First-principles data

| crystal | space group | theory | remark | result |
|---|---|---|---|---|
| tetragonal Pu1 Ru2 Si2 | I4/mmm, tetragonal | r2SCAN | - | calculated band-gap energy 0.00 eV |
| carobbiite (KF) | - | DD-r2SCANH | - | DD-r2SCANH minimum direct gap minus fundamental gap 0.00 eV |
| Li5Pt2 | R-3m | r2SCAN | - | density ρ 7.34 g/cm3; energy above the convex hull of competing phases 23 meV per atom; cohesion energy 3.21 eV per atom; total density of states (TDOS) at EF 0.22 per eV per atom |
| Zn3FeS4 | P-4m2 | r2SCAN | - | E_f -0.85 eV per atom |
| Rb2Ni5Se5 | Immm | r2SCAN | the magnetic order is undecided | maximum local moment m_max 0.95 Bohr magnetons; magnetization 0.25 T; modulus of the electron spin polarization P(EF) 39 %; ferromagnetic stabilization energy relative to the lowest competing magnetic order 2 meV per magnetic atom |
| tetragonal Ac1 K1 O6 Sn2 | I4̄2m, tetragonal | HSE06 | - | calculated minimum direct energy gap 3.24 eV |
| TlH5P2O8 | C2/c | r2SCAN+rVV10 | - | E_f -1.67 eV per atom |
| orthorhombic Cr1 Cs1 I3 | Pbcn, orthorhombic | r2SCAN+rVV10 | - | density ρ 4.85 g/cm3; energy above the convex hull of competing phases -7 meV per atom; cohesion energy 2.87 eV per atom |